Computed values

DFT-HSE06 run on Pd4Au3 in Immm, (010) surface, 5.9 Å film finished: E_vac − E_F = 5.19 eV
DFT-PBEsol run on CuEuOSe (100) surface in P4/nmm, film 7.8 angstroms in thickness finished: E_vac − E_F = 4.46 eV
rVV10 run on OsKOBr4 in C2/m, 2D form, layer count 1 finished: E_vac − E_F = 6.47 eV
v2-sregTM run on CuSiAsS (11-20) surface in R3m, film 5.6 angstroms in thickness finished: E_vac − E_F = 5.30 eV
DFT-PBEsol run on ZrNiSi2 in Cmcm, (001) surface, 7.6 Å film finished: E_vac − E_F = 4.40 eV
r2SCAN+SOC run on Ti2GeN (11-20) surface in R-3m, film 9.0 angstroms in thickness finished: E_vac − E_F = 3.35 eV
r2SCAN+D3(BJ) run on AcSbOSe2 in P4/nmm, sheet, 2 layers finished: E_vac − E_F = 5.14 eV
DFT (LDA) run on AuPd4Nb5 (110) surface in P4/mmm, film 3.9 angstroms in thickness finished: E_vac − E_F = 4.18 eV
optPBE-vdW run on tantalum disulfide, As at the S position in a sheet, site fraction 1/24 finished: E_vac − E_F = 5.32 eV
DFT-r2SCAN run on Cu7Ag2 (110) surface in I4/mmm, film 7.7 angstroms in thickness finished: E_vac − E_F = 4.50 eV
r2SCAN+D3(BJ)-ATM run on Nb2TiVO8 in Cmmm, (010) surface, 10.0 Å film (remark: doubtful: the cells may differ in a second way, such as a distortion that only some of them made, so their differences needn't come from the stated change) finished: E_vac − E_F = 4.76 eV
r2SCAN+D3(BJ)-ATM run on Cu2RuY8 (110) surface in C2/m, film 9.6 angstroms in thickness finished: E_vac − E_F = 2.98 eV
DFT-PBEsol run on PdFeSb4 (001) surface in P2_1/c, film 12.8 angstroms in thickness finished: E_vac − E_F = 4.18 eV
DFT-r2SCAN run on Cu5NiPt4, (100)-oriented slab, ~13 Å thick, indexed on the ordered crystal's axes, outermost Cu replaced by Ru (remark: doubtful) finished: E_vac − E_F = 4.64 eV
OFR2 run on Rh2SrAs2 (100) surface in P2_1/c, film 8.4 angstroms in thickness finished: E_vac − E_F = 3.93 eV
DFT-r2SCAN run on Zn4Cu2Mg (0001) surface in R-3m, film 12.4 angstroms in thickness finished: E_vac − E_F = 3.95 eV
HSEsol run on Ga2Ru (001) surface in Fddd, film 13.0 angstroms in thickness (remark: doubtful) finished: E_vac − E_F = 4.36 eV
r2SCAN+rVV10 run on Ni2Ca2Ge (100) surface in C2/c, film 8.9 angstroms in thickness finished: E_vac − E_F = 2.93 eV
N12 run on LaPd4Sn6, (001) film, about 10 Å thick (on the ordered crystal's own axes) finished: E_vac − E_F = 4.06 eV
DFT-PBEsol run on MnV2Ti (100) surface in Immm, film 8.8 angstroms in thickness finished: E_vac − E_F = 3.69 eV
vdW-DF-C09 run on AlNiCoRu, (100)-oriented slab, around 7 Å in thickness finished: E_vac − E_F = 4.49 eV
DFT (LDA) run on polonium (311) surface in Pm-3m, film 8.0 angstroms in thickness finished: E_vac − E_F = 4.75 eV
DFT-HSE06 run on ZnRh5 (101) surface in P4/mmm, film 7.8 angstroms in thickness finished: E_vac − E_F = 4.51 eV
optPBE-vdW run on Ru2WV3 (010) surface in Cmmm, film 19.1 angstroms in thickness finished: E_vac − E_F = 4.87 eV
DFT-PBEsol run on Ag2Pd6Pt (100) surface in C2/m, film 16.6 angstroms in thickness finished: E_vac − E_F = 4.83 eV
DFT-PBEsol run on Pt2Fe3, (001)-oriented slab, slab thickness ca. 9 Å, Miller indices {100} referred to the underlying cubic lattice finished: E_vac − E_F = 4.65 eV
DFT-r2SCAN run on Ni7Ti5 (10-10) surface in P-3m1, film 4.1 angstroms in thickness finished: E_vac − E_F = 4.12 eV
HISS run on Rh2CrTe4 (001) surface in C2/m, film 5.9 angstroms in thickness (remark: doubtful) finished: E_vac − E_F = 5.08 eV
DFT-HSE06 run on Heusler InPd2Zr (110) surface, film 4.6 angstroms in thickness finished: E_vac − E_F = 4.10 eV
r2SCAN+SOC run on AuV8 (110) surface in I4/mmm, film 18.8 angstroms in thickness finished: E_vac − E_F = 4.67 eV
DFT-r2SCAN run on CoMnNbHf (110) surface in F-43m, film 8.7 angstroms in thickness finished: E_vac − E_F = 4.26 eV
DFT-HSE06 run on Ba5Sr2Au2 in P-3m1, (11-20) surface, 6.7 Å film finished: E_vac − E_F = 2.45 eV